DFT results

Compound  Space group  System  Functional  Calculated E_gap [eV]
Bi5SbS4Te5  P3m1  +2% biaxial strain parallel to (0001)  HSE06+D3  0.6
UPt2P2  P4/nmm  -  DFT (r2SCAN)  0.0